First-principles data

C18H18O2S2 (P2_1/c, no. 14) | r2SCAN+rVV10 | electric field gradient (EFG) Vzz at oxygen nuclei -14.7 ×10²¹ V/m² | η of the EFG at O 0.03 | modulus of the oxygen nuclear quadrupole coupling e²Qq/h 9.07 MHz | highest O NQR frequency 2.72 MHz | electric field gradient (EFG) Vzz at sulfur nuclei -17.8 ×10²¹ V/m² | η of the EFG at S 0.98
Sc2Ni9Cu (P4/mmm) | r2SCAN | ωp 3.60 eV | rms band velocity at the Fermi level 2.59 ×10⁵ m/s | ρ0 × λ 12.8 ×10⁻¹⁶ Ω m² | minimum plasma frequency 2.52 eV | maximum plasma energy ħω_p 4.03 eV | resistivity–mean free path product along the best axis 10.3 ×10⁻¹⁶ Ω m²
MnNiPd2 (P4/mmm, no. 123) | r2SCAN | net magnetization 1.14 T | electron spin polarisation at εF -58 %
Sr4Fe3MoO12 (P4/mmm) | r2SCAN+U | density of states effective mass for electrons 1.3 m₀ | 300 K effective density of conduction-band states NC 3.8e+19 cm⁻³ | separation between the lowest conduction band and the next one of the same spin 1.45 eV | ΔE from CBM to opposite-spin CBM 0.91 eV | hole mass 0.85 m₀ | hole DOS mass mdh 1.6 m₀
V2FeIr9 (P4/mmm, no. 123) | r2SCAN | Bader partial charge averaged over V sites 1.41 e | Bader partial charge averaged over Fe sites 0.92 e | Bader partial charge averaged over Ir sites -0.42 e
K2InMoF6 (Pmmn, no. 59) | HSE06 | calculated direct band gap 3.54 eV
BaScO2F (P4/mmm, no. 123) | r2SCAN shifted to the HSE06 gap | n∞ 1.89 | electronic contribution to the dielectric constant 3.57 | n at 589 nm 1.92 | optical anisotropy Δn in the long-wavelength limit 0.092 | Δn at 589 nm 0.102 | Abbe's number 41
Ca2Pt4SnSi3 (P-4m2, no. 115) | r2SCAN | Pt 5d PDOS per atom integrated over occupied states 9.1 | mean energy of the filled platinum 5d states measured from the Fermi level -4.17 eV | Sn 5s PDOS per atom integrated over occupied states 1.4 | mean energy of the filled tin 5s states measured from the Fermi level -8.34 eV | Sn 5p PDOS per atom integrated over occupied states 2.9 | mean energy of the filled tin 5p states measured from the Fermi level -4.11 eV
RbCeO(AsO4) (C2/c, no. 15) | r2SCAN shifted to the HSE06 gap | n∞ 1.80 | electronic contribution to the dielectric constant 3.25 | n at 589 nm 1.84 | optical anisotropy Δn in the long-wavelength limit 0.173 | Δn at 589 nm 0.189 | Abbe's number 27
K2LaReO6 (Fm-3m, no. 225) | r2SCAN shifted to the HSE06 gap | direct optical absorption onset E_onset at 10 μm⁻¹ 3.84 eV | direct optical absorption coefficient α at λ = 589 nm 0.00 per μm | theoretical maximum power conversion efficiency of a 0.5 μm thick solar cell from direct absorption 1.3 %
Mn3Si2Se6 (P-31c, no. 163) | r2SCAN | Mn 3d PDOS per atom integrated over occupied states 5.3 | DOS-weighted average of E − E_VBM over occupied Mn 3d states -3.08 eV | Si 3p PDOS per atom integrated over occupied states 2.4 | Se 4p PDOS per atom integrated over occupied states 4.8 | DOS-weighted average of E − E_VBM over occupied Se 4p states -3.04 eV
V12GaAs3 (Pmmm, no. 47) | r2SCAN | interband imaginary permittivity ε″ at 0.5 eV 71 | interband imaginary permittivity ε″ at 0.75 eV 50 | interband imaginary permittivity ε″ at 1 eV 41 | interband imaginary permittivity ε″ at 1.25 eV 45 | interband imaginary permittivity ε″ at 1.5 eV 40 | interband imaginary permittivity ε″ at 2 eV 36